Crystal & Space group & System & Method & Remark & Result \\
\hline
beta-Ga2O3 & C2/m & interstitial K, in the growth that favours it most & r²SCAN with HSE06 band edges & - & formation energy at the VBM for charge state +1 2.44 eV; formation energy at the VBM for charge state 0 6.59 eV \\
LaTiTaIr$_{2}$ & I$\bar{4}$m2 & - & r2SCAN & - & main component V$_{zz}$ of the EFG tensor at Ir -23.8 ×10²¹ V/m²; asymmetry parameter of the electric field gradient at Ir 0.27; absolute value of the nuclear quadrupole coupling constant of iridium 469 MHz; highest Ir NQR frequency 237 MHz \\
BaAg2SnSe3S & P1 & - & r²SCAN+rVV10 & - & root-mean-square displacement of Ag along one axis at 298 K 0.178 Å; root-mean-square displacement of Ba along one axis at 298 K 0.123 Å; root-mean-square displacement of Sn along one axis at 298 K 0.110 Å; root-mean-square displacement of Se along one axis at 298 K 0.122 Å; root-mean-square displacement of S along one axis at 298 K 0.123 Å \\
Ba$_{2}$OSe & Pmn2$_{1}$ & point defect F$_\text{Se}$ & r²SCAN+rVV10 with HSE06 band edges & further charges may be stable & transition level ε(0/+1) measured down from the CBM 0.13 eV \\
LiMg$_{4}$PdAu$_{2}$ & R$\bar{3}$m & - & r2SCAN & - & main component V$_{zz}$ of the EFG tensor at Pd -0.14 ×10²¹ V/m²; absolute value of the nuclear quadrupole coupling constant of palladium 2.31 MHz; highest Pd NQR frequency 0.694 MHz; main component V$_{zz}$ of the EFG tensor at Au -1.26 ×10²¹ V/m² \\
LaHfTaIr$_{2}$ & I$\bar{4}$m2 & iridium-193 Mössbauer spectra & r2SCAN & - & QS(Ir) -3.42 mm/s; main component V$_{zz}$ of the EFG tensor at Ir -21.7 ×10²¹ V/m²; asymmetry parameter of the electric field gradient at Ir 0.37 \\
Ti$_{4}$FeRu & Amm2 & - & r²SCAN + SOC & - & Fe orbital moment for magnetization along the c axis 0.024 μB; orbital moment μ$_{L}$ of Fe for b-axis magnetisation 0.023 μB \\
EuSbO$_{2}$I & Cmcm & - & r²SCAN+U & - & Curie temperature T$_{C}$ 3.9 K; magnetic ordering temperature in the mean-field approximation 5.2 K; Curie–Weiss temperature 5.2 K; width of the magnon spectrum 0.66 meV; spin-wave stiffness 1.6 meV Å²; exchange stiffness parameter 0.04 pJ/m \\